Crystal, System, Theory, Remark, Binding energy (positive if bound) relative to 2 separate atoms of interstitial H 6.2 Å into the orthorhombic Hf0.5Zr0.5O2 (Fermi level at the CBM of orthorhombic Hf0.5Zr0.5O2) [eV]
V_O–2H complex near the o-Hf0.5Zr0.5O2(100)/a-SiO2 interface, "in orthorhombic Hf0.5Zr0.5O2, 3.0 Å from interface 1", DFT-HSE06, one site in one model; not checked against measurements, -0.30